[DFT-r2SCAN] rutile TiO2, Ge_i migration, charge state +4 (remark: The test that the top is a first-order saddle didn't settle): energy barrier for migration along [0 0 1] = 0.26 eV, activation barrier for 3D migration (upper bound) = 1.02 eV